layered hexagonal (held flat) Al0.75Sc0.25N with Hf on 6.25% of the cation sites and compensating vacancies on 2.08% of the cation sites, stress-free, one quasi-random Al32Sc12Hf3N48 cell / HSE06 on r2SCAN+rVV10 geometries (remark: this method missed its lab check) / computed band gap Eg (counting any defect levels) 2.9 eV
Σ9 (111)/(-1-15)[1-10] asymmetric tilt grain boundary in rock-salt ZrN / RPBE (remark: not checked against measurements) / σGB (grain boundary energy) 1.918 J m-2